{"formula": "(10-10)-oriented hexagonal UCuGa surface", "sg": "P6_3/mmc", "case": "4.0 Å film", "xc": "DFT-PBEsol", "electron work function [eV]": 4.61}